[PBEsol on rescaled r2SCAN geometries] hexagonal tantalum diboride (P6/mmm), Cl interstitial defect (Cl_{i}), 1 bar Cl2 atmosphere, in the absence of compound formation (remark: not checked against measurements; the real crystal is probably full of vacancies, unlike this ideal one; the small cell strains the interstitial, raising its energy): log10 of the solubility in Cl atoms per host atom (100 °C) = -153.8, log10 of the solubility in Cl atoms per host atom (400 °C) = -87.6, log10 of the solubility in Cl atoms per host atom (800 °C) = -56.8
[DFT (r2SCAN)] cubic hafnium mononitride (Fm-3m), Cl interstitial defect (Cl_{i}), Cl pushes one N aside and takes its lattice position, HCl/H2 atmosphere at 1 bar of each gas, barring compound formation (remark: not checked against measurements; the small cell strains the interstitial, raising its energy): log10 of the solubility in Cl atoms per host atom (100 °C) = -117.5, log10 of the solubility in Cl atoms per host atom (400 °C) = -67.3, log10 of the solubility in Cl atoms per host atom (800 °C) = -43.9
[r2SCAN+rVV10 on rescaled r2SCAN geometries] trigonal Ni2Al3 (P-3m1), Cl interstitial defect (Cl_{i}), in equilibrium with HCl and H2 at 1 bar each, compound phases excluded (remark: not checked against measurements; the lowest interstitial has a host atom off its site, which may take a high barrier to reach; in the undisturbed crystal it would dissolve less, bind to vacancies much more strongly and perhaps move faster): log10 of the solubility in Cl atoms per host atom (100 °C) = -41.9, log10 of the solubility in Cl atoms per host atom (400 °C) = -25.1, log10 of the solubility in Cl atoms per host atom (800 °C) = -17.3
[DFT (r2SCAN)] tetragonal moly disilicide (I4/mmm), Cl interstitial defect (Cl_{i}), in equilibrium with HCl and H2 at 1 bar each, compound phases excluded (remark: not checked against measurements): log10 of the solubility in Cl atoms per host atom (100 °C) = -129.8, log10 of the solubility in Cl atoms per host atom (400 °C) = -74.0, log10 of the solubility in Cl atoms per host atom (800 °C) = -48.0
[r2SCAN+rVV10 on rescaled r2SCAN geometries] hexagonal Ti2AlN (P6_3/mmc), Cl interstitial defect (Cl_{i}), 1 bar Cl2 atmosphere, in the absence of compound formation (remark: not checked against measurements): log10 of the solubility in Cl atoms per host atom (100 °C) = -29.8, log10 of the solubility in Cl atoms per host atom (400 °C) = -18.9, log10 of the solubility in Cl atoms per host atom (800 °C) = -13.8
[DFT (r2SCAN)] cubic gold (Fm-3m), Cl interstitial defect (Cl_{i}), 1 bar Cl2 atmosphere, in the absence of compound formation (remark: not checked against measurements; the small cell strains the interstitial, raising its energy): log10 of the solubility in Cl atoms per host atom (100 °C) = -45.0, log10 of the solubility in Cl atoms per host atom (400 °C) = -26.8, log10 of the solubility in Cl atoms per host atom (800 °C) = -18.3
[DFT (r2SCAN)] ZrSi2 (Cmcm), interstitial Cl, Cl takes a site of Si and pushes that atom out, under 1 bar each of HCl and H2, if no compound forms (remark: not checked against measurements): log10 of the solubility in Cl atoms per host atom (100 °C) = -69.6, log10 of the solubility in Cl atoms per host atom (400 °C) = -40.7, log10 of the solubility in Cl atoms per host atom (800 °C) = -27.1